Calculated properties

A neutral vacant Si site (Va_{Si}) (site 2 of 2) in Pd6Si2Ge in P3 (supercell of 27 atoms) was studied in DFT-LDA, where its density of states within about 0.4 eV of the Fermi energy equals 0.352 states/eV per atom.
Within optB88-vdW, a Ti-for-Nb substitution (Ti_{Nb}) in niobium platinum silicide NbPt2Si3 in Pmc21 (1 out of 4) is found to have a density of states within about 0.4 eV of the Fermi energy of 0.354 states/eV per atom.
Within PBE+D3(BJ), intermetallic LaAu2 in Imma is found to have a density of states within about 0.4 eV of the Fermi energy of 0.736 states/eV per atom.
A Bi-for-Sn substitution (Bi_{Sn}) in tin phosphide SnP in P-3m1 (1 out of 18) was studied in rev-vdW-DF2, where its density of states within about 0.4 eV of the Fermi energy equals 0.246 states/eV per atom.
O substituting for P (next to 1 Si and 3 Zn) in ZnSiP2 in R3m (1 in 14) was studied in DFT (PBE), where its density of states within about 0.4 eV of the Fermi energy equals 0.137 states/eV per atom.
Within DFT (PBE), the tungsten molybdenum telluride WMoTe4 in Pmn21 is found to have a density of states within about 0.4 eV of the Fermi energy of 0.329 states/eV per atom.
Within r2SCAN meta-GGA, an Al-for-Si substitution (Al_{Si}) (next to 6 Fe and 2 Mn) in manganese iron silicide Mn3Fe3Si2 in R3m (1 out of 8) is found to have a density of states within about 0.4 eV of the Fermi energy of 0.898 states/eV per atom, a degree of spin polarisation around EF of -13.85 %, a total spin magnetic moment of the cell of 52.2 Bohr magnetons and a largest atomic spin magnetic moment of 2.671 Bohr magnetons.
Within DFT (PBEsol), Sn3CGe2 in P3m1 is found to have a density of states within about 0.4 eV of the Fermi energy of 0.159 states/eV per atom.